Computed values

We ran DFT (PBEsol) on the point defect Fe_Mo in C11b MoSi2 (remark: not checked against measurements) and found that its relaxation volume is -4.1 Å³, its local moment on the solute is 1.3 μB, its change in the total moment from the defect is 1.6 μB, its slope of the formation energy with tensile biaxial strain in the (001) plane is 68 meV/% and its slope of the formation energy with tensile strain under uniaxial stress along [100] is 25 meV/%. We ran DD-r²SCAN on the Li_Zn-N_O complex in GaInO4Zn (P2/m) (no cation disorder, lowest-energy defect geometry at each charge) (remark: not checked against measurements) and found that its relaxation volume (charge -1, Fermi level at the valence band top) is -0.8 Å³ and its relaxation volume (charge -1, Fermi level at the conduction band bottom) is -4.5 Å³. When the N_O-V_O complex in α-Al2O3 (lowest-energy configuration for each charge state) is calculated with r2SCAN meta-GGA (remark: not checked against measurements), the relaxation volume (charge -1, Fermi level at the valence band top) is 1.7 Å³, the relaxation volume (charge -1, Fermi level at the conduction band bottom) is -6.2 Å³, the slope of the formation energy with tensile biaxial strain in the (001) plane (charge -1, Fermi level at the valence band top) is -124 meV/%, the slope of the formation energy with tensile strain under uniaxial stress along [100] (charge -1, Fermi level at the valence band top, minimum over orientations) is -72 meV/% and the slope of the formation energy with tensile strain under uniaxial stress along [100] (charge -1, Fermi level at the valence band top, maximum over orientations) is -14 meV/%. We ran HSE06 hybrid DFT on the Ge_Zr-V_O complex in monoclinic O2Zr (P21/c) (lowest-energy configuration for each charge state) (remark: not checked against measurements) and found that its relaxation volume (charge 0) is 2.9 Å³, its slope of the formation energy with tensile biaxial strain in the (001) plane (charge 0) is -35 meV/% and its slope of the formation energy with tensile strain under uniaxial stress along [100] (charge 0) is 11 meV/%. When La on Hf's site in HfSiO4 (I41/amd) (in its lowest form at each charge) is calculated with HSE06 hybrid DFT (remark: not checked against measurements), the relaxation volume (charge -1, Fermi level at the valence band top) is 18.0 Å³, the relaxation volume (charge -1, Fermi level at the conduction band bottom) is 14.1 Å³, the slope of the formation energy with tensile biaxial strain in the (001) plane (charge -1, Fermi level at the valence band top) is -351 meV/% and the slope of the formation energy with tensile strain under uniaxial stress along [100] (charge -1, Fermi level at the valence band top) is -167 meV/%. We ran DD-r²SCAN on the point defect Si_i in 3C-CSi (lowest-energy configuration for each charge state) (remark: not checked against measurements) and found that its relaxation volume (charge +4, Fermi level at the valence band top) is 9.4 Å³, its relaxation volume (charge +4, Fermi level at the conduction band bottom) is 8.2 Å³, its slope of the formation energy with tensile biaxial strain in the (001) plane (charge +4, Fermi level at the valence band top) is -185 meV/% and its slope of the formation energy with tensile strain under uniaxial stress along [110] (charge +4, Fermi level at the valence band top) is -98 meV/%. When the point defect N_Si in C54-Si2Ti is calculated with RPBE (remark: not checked against measurements), the relaxation volume is -5.1 Å³, the slope of the formation energy with tensile biaxial strain in the (001) plane is 40 meV/% and the slope of the formation energy with tensile strain under uniaxial stress along [100] is 9 meV/%. When the point defect Se_C in C (Fd-3m) (lowest-energy configuration for each charge state) is calculated with HSE06 hybrid DFT, the relaxation volume (charge 0) is 12.8 Å³, the slope of the formation energy with tensile biaxial strain in the (001) plane (charge 0) is -663 meV/%, the slope of the formation energy with tensile strain under uniaxial stress along [110] (charge 0, minimum over orientations) is -446 meV/% and the slope of the formation energy with tensile strain under uniaxial stress along [110] (charge 0, maximum over orientations) is -210 meV/%. When the point defect Pb_Si in quartz (O2Si) (P3221) (lowest-energy configuration for each charge state) is calculated with DD-r²SCAN (remark: not checked against measurements), the relaxation volume (charge 0) is 15.3 Å³, the slope of the formation energy with tensile biaxial strain in the (001) plane (charge 0) is -62 meV/%, the slope of the formation energy with tensile strain under uniaxial stress along [100] (charge 0, minimum over orientations) is -47 meV/% and the slope of the formation energy with tensile strain under uniaxial stress along [100] (charge 0, maximum over orientations) is 15 meV/%. When K on Al's site in wurtzite AlN (P63mc) (in its lowest form at each charge) is calculated with HSE06 hybrid DFT (remark: not checked against measurements), the relaxation volume (charge -1, Fermi level at the valence band top) is 16.0 Å³, the relaxation volume (charge -1, Fermi level at the conduction band bottom) is 9.1 Å³, the slope of the formation energy with tensile biaxial strain in the (001) plane (charge -1, Fermi level at the valence band top) is -447 meV/%, the slope of the formation energy with tensile strain under uniaxial stress along [100] (charge -1, Fermi level at the valence band top, minimum over orientations) is -164 meV/% and the slope of the formation energy with tensile strain under uniaxial stress along [100] (charge -1, Fermi level at the valence band top, maximum over orientations) is -148 meV/%. We ran r2SCAN meta-GGA on the point defect Sc_Al in B2 AlRu (Pm-3m) (remark: not checked against measurements) and found that its relaxation volume is 6.2 Å³, its slope of the formation energy with tensile biaxial strain in the (001) plane is -91 meV/% and its slope of the formation energy with tensile strain under uniaxial stress along [100] is -31 meV/%. We ran HSE06 hybrid DFT on the point defect Na_i in β-Ga2O3 (C2/m) (in the energetically most favorable arrangement on its migration route) (remark: not checked against measurements) and found that its relaxation volume (charge +1, Fermi level at the valence band top) is 11.2 Å³ and its relaxation volume (charge +1, Fermi level at the conduction band bottom) is 18.6 Å³.